Na2PdH4 in I4/mmm | r2SCAN | modulus of elasticity in shear 12.7 GPa | modulus of elasticity 32 GPa